Calculated properties

[DFT-HSE06] I4 In1 Y1 (C2/m): calculated band-gap energy = 1.86 eV
[DFT-HSE06] Al1 Ge1 Mn1 O5 (Pnnm): calculated band-gap energy = 3.74 eV